First-principles data

| Crystal | Space group | Theory | Remark | Volume [Å³/atom] |
|---|---|---|---|---|
| orthorhombic TaNbCo | Fmmm, no. 69 | MACE-MPA-0 (machine-learned potential) | - | 15.7 |
| monoclinic SbAsSe$_{4}$ | Cm, no. 8 | rev-vdW-DF2 | - | 26.0 |
| monoclinic Y$_{2}$CuAgSe$_{4}$ | Pm, no. 6 | MACE-MPA-0 (machine-learned potential) | - | 25.3 |
| Y2Al3 | Cmcm | r2SCAN meta-GGA | - | 22.4 |
| trigonal Y$_{3}$PtZn$_{2}$ | P$\bar{3}$m1, no. 164 | r2SCAN meta-GGA | - | 21.9 |
| tetragonal TiV$_{2}$N | P4/nmm, no. 129 | r2SCAN+D3(BJ)-ATM | - | 11.5 |
| tetragonal ordered In$_{0.4}$Ga$_{0.6}$P | I$\bar{4}$m2, no. 119 | HSE06 hybrid DFT | - | 22.4 |
| monoclinic Cs$_{2}$Hg$_{2}$Br$_{2}$I$_{3}$Cl | Pm, no. 6 | SevenNet-0 (machine-learned potential) | doubtful: it relaxed to a cell whose proportions differ from the given one's by over 8% | 50.0 |
| cubic Y$_{3}$AlN$_{4}$ | Pm$\bar{3}$m, no. 221 | PET-OMat-S (machine-learned potential) | - | 13.6 |
| Hf2CrN3 | Immm | r2SCAN meta-GGA | - | 10.9 |
| Ga4NP3 | P3m1 | DFT (PBEsol) | - | 17.8 |
| orthorhombic W$_{2}$Cu$_{3}$Pt$_{9}$Ni$_{2}$ | Fmm2, no. 42 | MACE-MPA-0 (machine-learned potential) | - | 14.4 |
| Ga5PSb4 | Imm2 | HSE06 hybrid DFT | - | 27.0 |
| La2Rh2Pd | P4/mbm | DFT (PBEsol) | - | 20.9 |
| cubic Nb$_{3}$Se | Pm$\bar{3}$n, no. 223 | DFT (PBEsol) | - | 16.5 |
| tetragonal Sr$_{2}$BiF$_{2}$ | I4/mmm, no. 139 | r2SCAN+SOC | - | 23.8 |